DFT results

Task: estimate the r²SCAN-D4//ωB97X-D3(BJ) result for the gas-phase dissociative ionization e⁻ + FeCp(SiH3)(CO)2 → FeCp(SiH3)(CO) + CO⁺ + 2 e⁻ (remark: not checked against measurements; the double hybrid and the other functionals disagree).
Answer: reaction threshold energy from thermochemistry at 0 K 16.21 eV

Task: estimate the B2GP-PLYP-D3(BJ)//ωB97X-D3(BJ) result for electron-impact ion-pair formation from gas-phase PHCl$_2$ giving PCl$_2$⁺ and H⁻ (remark: not checked against measurements).
Answer: reaction threshold energy from thermochemistry at 0 K 11.04 eV

Q: What does PBE0-D3(BJ)/SMD//B3LYP-D4 give for the aqueous cleavage of the Hf-O bond of Hf(OH)3-OAl(OH)2(H2O) (a cluster model of doped or mixed HfO2) by HF2⁻ (3 further explicit waters, etchant at 1 mol/L, a path on which the metal first binds the new group) (remark: this method missed its lab check; the metal has fewer neighbors than in many solids, so may react far more easily than its film; the metal may hold too few waters; ωB97M-V's barriers on metals are below measured ones; forms with a further bridge, which can be much lower, were left out)?
A: The Gibbs free energy barrier at 25 °C (largest rise from the reactants or any preceding minimum) is 49.4 kJ/mol and the decadic logarithm of the Eyring–Polanyi rate per bond in s⁻¹ at 25 °C with etchant at 1 mol dm⁻³ is 4.1.

Q: What does r²SCAN-D4/SMD//B3LYP-D4 give for the breaking of the Si-N bond by HF$_2$⁻(aq) in SiN_x modeled as the cluster Si(NH$_2$)$_2$F-NHSiH$_3$ (1 further explicit water, etchant at 1 mol/L, associative path) (remark: this method missed its lab check; in ωB97M-V/SMD it lies below a neighboring minimum, so is no barrier from that side; with so few waters the separated reactants lie too high, so the etchant seems too reactive)?
A: The G(TS2, 2 H transfers) − G(separated reactants) at 25 °C is 1.9 kJ/mol, the fourth transition-state free energy with respect to infinitely separated reactants (hydrogen transfer, 25 °C) is 7.2 kJ/mol and the relative free energy of TS6 (Si-N scission, 25 °C, isolated reactants = 0) is 20.9 kJ/mol.

Q: What does transition-state theory on ωB97M(2)//PBE0-D3(BJ) with Lindemann falloff give for the gas-phase reaction Si(CH3)3(N(C(CH3)(NCH(CH3)2))(CH(CH3)2)) → Si(CH3)3(N(C(CH3)(NH))(CH(CH3)2)) + CH3CHCH2 (remark: the same calculation in ωB97M-V missed its lab check on main-group rates)?
A: The base-10 logarithm of the reaction rate constant in s⁻¹ at 300 °C in N$_2$ at 100 Pa is -12.3.

Task: estimate the LAK ΔSCF on r²SCAN geometries result for an In atom (with a share of the trapped electrons; neighbours O at 2.14, 2.17, 2.19 and 2.22 Å; nearest metal In at 2.71 Å; 3.7 Å from the defect) at an O vacancy holding one H (charge -1; as H on metal; the missing O was bonded to 2 In and 2 Ga; nearest metals Ga at 2.0 Å, In at 2.2 Å, In at 2.4 Å, Ga at 2.5 Å and Ga at 3.3 Å) in amorphous In-Ga oxide (In:Ga = 3:1) (remark: not checked against measurements; a learned potential made the glass; it may ionize in a larger cell; metals trap two of the electrons, and in HSE06 such forms are almost never as stable as charge +1; includes a lasting rearrangement of the glass; without the cell's charged background, about 0.2 eV higher per unit of positive charge).
Answer: In 3d core-level binding energy shift relative to the In average in the defect-free film -0.59 eV

Task: estimate the r²SCAN+rVV10//rev-vdW-DF2 result for CH3C(O)2CHC(CH3)O adsorbed on Mo(110) (remark: the same calculation in rev-vdW-DF2 missed its lab check).
Answer: ΔE$_f$ (vs. CH$_4$(g), H$_2$O(g), H$_2$(g)) 2.00 eV

Q: What does LC-ωPBE-D3(BJ)/SMD//B3LYP-D4 give for the cleavage of the Ge–Sn bond by HF in water for the Ge(OH)$_3$-SnH$_3$ cluster model of GeSn (3 added explicit waters, c(etchant) = 1 mol/L, along the associative path) (remark: this method missed its lab check; the vibrations don't confirm a saddle)?
A: The free energy of the second transition state (Ge–Sn bond breaking) relative to the isolated reactants at 25 °C is 144.6 kJ/mol.

Q: What does PBEsol give for the band of the skeletal bend at Ge bonded to two F and four O (mixed with the symmetric Ge-F stretch of F bonded to two Ge; 3 modes per cell) on fluorinated rutile GeO2(110), with 5.6 terminal F and 5.6 bridging F per nm² (simulation cell of 1.1 nm²) (remark: not checked against measurements; rough, from few k-points)?
A: The in-plane infrared intensity I$_x$ + I$_y$ per cell is 0.0 km/mol.

Q: What does r²SCAN+rVV10 give for SiH3(NEt2) adsorbed on bare RuAl(110) (adsorbed as the whole molecule, 1.00 per square nanometre) (remark: at best metastable, as a reacted form is lower in r2SCAN+rVV10)?
A: The slab deformation energy is 0.02 eV, the molecular deformation energy on adsorption is 0.18 eV, the adsorbate-slab interaction energy, excluding deformation energies is -1.07 eV and the nonlocal dispersion component of E$_{ads}$ is -0.49 eV.

Q: What does rev-vdW-DF2 give for the reaction CNH* → CN* + H* on Ir(111) (remark: this method missed its lab check)?
A: The energy barrier for the surface reaction from the adsorbed initial state is 1.24 eV.

Q: What does binary-encounter-Bethe (BEB) theory on Hartree-Fock orbitals with an ωB97M-V threshold give for gaseous GaCl2(OH) (name: dichloro(hydroxo)gallium) (remark: not checked against measurements)?
A: The total cross section for ionization by electron impact at 100 eV is 9.80 Å², the total cross section for ionization by electron impact at 200 eV is 8.06 Å², the total cross section for ionization by electron impact at 500 eV is 4.97 Å² and the total cross section for ionization by electron impact at 1000 eV is 3.11 Å².

Q: What does PW6B95-D3(BJ)//ωB97X-D3(BJ) give for the gas-phase abstraction Co(tmeda)Cl2 + H → Co(CH3N(CH3)CH2CHN(CH3)CH3)Cl2 + H2 (tmeda: tetramethylethylenediamine) (remark: the same calculation in ωB97M-V missed its lab check on transition metals' reaction enthalpies; spin-contaminated)?
A: The ΔH$_r$(T = 298 K) is -58.3 kJ/mol.

Task: estimate the r²SCAN result for an ordered alloy formed by replacing 1 out of every 16 Si atoms with Ti in Si (Fd$\bar{3}$m, #227) (charge-neutral Si$_{15}$Ti cell with F$\bar{4}$3m symmetry, sheared on the (111) plane in the [11$\bar{2}$] direction, remaining stresses relaxed to zero).
Answer: stored elastic energy under 19.2% shear deformation 89.0 meV atom⁻¹, stored elastic energy under 20.1% shear deformation 96.1 meV atom⁻¹ and stored elastic energy under 20.6% shear deformation 99.7 meV atom⁻¹

Task: estimate the PBEsol result for O-segregated Cu(111)/wz-AlN(000$\bar{1}$) coincidence interface, N-terminated (1 solute per 0.72 nm², 13:9 surface unit cell match, twist angle 13.9°, AlN strain -2.2% and -2.2%) (remark: not checked against measurements; an idealized interface, with no sites tried inside the AlN; a lower, rearranged form isn't counted).
Answer: segregation energy at the most stable site, relative to an interstitial site in bulk Cu (negative = favorable segregation) -1.06 eV

Task: estimate the r²SCAN on HSE06 geometries result for N$_{O}$–H$_{i}$ in anatase (TiO$_2$) (charge +1, spin 1/2, about Cs symmetry, nucleus: O with 3 Ti at 1.94 to 1.96 Å, 2.9 Å from the atom with the most spin, mean of 2 alike) (remark: this charge is never the stable one).
Answer: quadrupolar coupling constant χ of oxygen-17 -1.08 MHz and N↑ − N↓ in the atom's Voronoi cell 0.031 electrons

Task: estimate the r²SCAN + T-matrix and Boltzmann transport result for H$_{As}$ in zinc-blende BAs (charge state 0, optimized geometry with off-center H, 1E20 defects/cc, 300 K, BTE-RTA) (remark: this method missed its lab check).
Answer: frequency below which phonons contribute 50% of κ$_L$ 1.8 THz and phonon mean free path ℓ at which the normalised accumulated κ is 50% 570 nm

Task: estimate the LAK result for tetragonal calcium ruthenium phosphide CaRu$_2$P$_2$ (I4/mmm, #139) (r2SCAN-relaxed structure).
Answer: G/A (ballistic) across (001) 0.470 ×10¹⁵ S/m², G/A (ballistic) across (100) 0.378 ×10¹⁵ S/m², G/A (ballistic) across (110) 0.360 ×10¹⁵ S/m², G/A (ballistic) across (101) 0.389 ×10¹⁵ S/m² and G/A (ballistic) across (111) 0.368 ×10¹⁵ S/m²

Task: estimate the r²SCAN+rVV10 result for polar orthorhombic (Pca21) Hf0.5Zr0.5O2 ((001) film at +3% biaxial strain, one quasi-random Hf16Zr16O64 cell).
Answer: mean Bader charge on Hf atoms 2.74 e, mean Bader charge on Zr atoms 2.69 e and mean Bader charge on O atoms -1.36 e

Task: estimate the HSE06 result for interstitial N in 3R-MoS2 (R3m).
Answer: nearest-neighbour distance d$_{NN}$ of N (neighbour: S), charge -1 1.65 angstrom

Task: estimate the r²SCAN-D4//ωB97X-D3(BJ) result for the gas-phase complex formed between TaCl$_5$ and CH$_3$CH(CH$_3$)OH before protolysis releases HCl and leaves Ta(CH$_3$CH(CH$_3$)O)Cl$_4$ (S = 0) (remark: not checked against measurements).
Answer: ΔH_298 with respect to the isolated reactants -92.9 kJ/mol

Task: estimate the r²SCAN result for Cu migration by the interstitial mechanism in rutile SnO2 (P42/mnm) (path: the lowest for long-range travel along one line, charge +2) (remark: the supercell may bias an open shell's anisotropy; not checked against measurements).
Answer: ΔP$_{min}$, lowest principal value of the transition-state elastic dipole tensor less the orientational average of the ground-state one (P > 0 for expansion) 0.4 eV, intermediate principal component of the activation elastic dipole, saddle point minus orientation-averaged ground state (positive if it expands the crystal) 1.1 eV and maximum eigenvalue of the elastic dipole difference P$_{saddle}$ − ⟨P$_{gs}$⟩, with ⟨ ⟩ the average over orientations (positive = expansive) 1.1 eV

Q: What does r²SCAN give for an ordered alloy with Zn on 1 of 8 Al sites in AlN (P63mc) (wurtzite structure, neutral Al7ZnN8 cell of symmetry P3m1)?
A: The average lattice parameter a referred to the host unit cell is 3.114 angstrom, the average lattice constant ⟨c⟩ in terms of the host cell is 5.051 angstrom, the local magnetic moment on Zn is 0.10 μ_B and the volume change per Zn atom relative to the pure host is 3.5 Å3.

Task: estimate the CCSD(T)//PBE0-D3(BJ) result for the gas-phase reaction InCl3(CO) → InCl3 + CO.
Answer: bond dissociation energy at 298 K (as an enthalpy) 31.5 kJ/mol